{"compound": "double perovskite Ba2CaTeO6", "method": "hybrid DFT (HSE06)", "theoretical Eg^dir [eV]": 5.32, "theoretical Eg^SOC [eV]": 5.32}
{"compound": "NaAgNb4Br4F24", "space_group": "P-1", "method": "hybrid DFT (HSE06)", "theoretical Eg^dir [eV]": 0.98}
{"compound": "PtWCl6", "space_group": "C2/m", "method": "HSE06+D3", "theoretical Eg^dir [eV]": 1.38, "density ρ [g cm⁻³]": 5.16}
{"compound": "SrInRhO4", "space_group": "Pnma", "method": "DFT (r2SCAN)", "theoretical Eg^dir [eV]": 1.70}
{"compound": "Si2O3F2", "space_group": "R-3m", "method": "hybrid DFT (HSE06)", "theoretical Eg^dir [eV]": 7.75}
{"compound": "FeSi2 (iron disilicide)", "space_group": "Pnma", "method": "hybrid DFT (HSE06)", "theoretical Eg^dir [eV]": 1.28, "measured": "FeSi2 (β, Cmce): smallest direct gap = 0.89 eV (single crystal, n-type, extrapolated to 0 K, photoconductivity)"}
{"compound": "GaNbO4 (gallium niobate)", "space_group": "C2/m", "method": "hybrid DFT (HSE06)", "theoretical Eg^dir [eV]": 5.41, "theoretical Eg^SOC [eV]": 5.12}
{"compound": "BaB4O7 (barium tetraborate)", "space_group": "Pmn2_1", "method": "hybrid DFT (HSE06)", "theoretical Eg^dir [eV]": 9.10}
{"compound": "SrSiB2O6", "space_group": "P1", "method": "hybrid DFT (HSE06)", "theoretical Eg^dir [eV]": 7.42, "theoretical Eg^SOC [eV]": 7.31}
{"compound": "In2Se3 (diindium triselenide)", "space_group": "P-3m1", "method": "hybrid DFT (HSE06)", "theoretical Eg^dir [eV]": 1.16, "theoretical Eg^SOC [eV]": 0.60, "measured": "In2Se3 (phase not stated): smallest direct gap = 1.42 eV (direct); In2Se3 (α): band gap = 1.2 eV"}
{"compound": "LaBiZnO4", "space_group": "Pnma", "system": "no spin", "method": "r²SCAN+rVV10", "theoretical Eg^dir [eV]": 3.28}
{"compound": "PbBr2 (lead dibromide)", "space_group": "Fm-3m", "method": "hybrid DFT (HSE06)", "theoretical Eg^dir [eV]": 3.85, "measured": "PbBr2 (Pnma): band gap = 4.23 eV (from exciton spectrum)"}
{"compound": "InGa3Se6", "space_group": "P2_1", "method": "r²SCAN+rVV10", "theoretical Eg^dir [eV]": 1.39}
{"compound": "LiScGeS4", "space_group": "Cmcm", "method": "hybrid DFT (HSE06)", "theoretical Eg^dir [eV]": 1.16}
{"compound": "CrCl2", "space_group": "Pnnm", "method": "hybrid DFT (HSE06)", "theoretical Eg^dir [eV]": 3.52}
{"compound": "PtGa2SiS6", "space_group": "Pmn2_1", "method": "r²SCAN+rVV10", "theoretical Eg^dir [eV]": 2.35}